DFT results

Q: What does PET-OMat-S (machine-learned potential) give for Zn-site Ca (Ca_Zn) in kesterite-type Cu2ZnGeTe4 (1 in 4)?
A: The substitution energy is -1.12 eV.